Computed values

WS$_{3}$ [P4/ncc, no. 130]; r2SCAN+rVV10 (remark: doubtful: it includes the strain energy of another functional's geometry); formation energy -0.42 eV atom⁻¹
SnSb$_{2}$Te$_{4}$, isolated sheet, +2% in-plane biaxial strain; rSCAN; calculated direct band gap 0.829 eV
CuAu-I ordered GaInAs2 [P-4m2], +1% biaxial strain in the (001) plane; DFT (LDA); minimum optical phonon frequency ω$_{min}$ at the Γ point (imaginary modes negative) 56.58 cm-1
Cd2HgS2Se [P3m1]; PET-MAD-S 1.6 (machine-learned potential); VRH shear modulus G 14.81 GPa; isotropic Young's modulus in the Voigt–Reuss–Hill (VRH) scheme 40.72 GPa; single-crystal elastic constant C11 76.33 GPa; single-crystal elastic constant C12 46.62 GPa; single-crystal elastic constant C13 39.29 GPa; single-crystal elastic constant C33 83.79 GPa